According to HSEsol, monoclinic InGaAlPAs<sub>2</sub> (space group Cm) (remark: doubtful: it includes the strain energy of another functional's geometry) has a mixing enthalpy with respect to Cm Ga<sub>2</sub>AlPAs<sub>2</sub> and Cm In<sub>2</sub>AlPAs<sub>2</sub> of 2.223 meV atom⁻¹.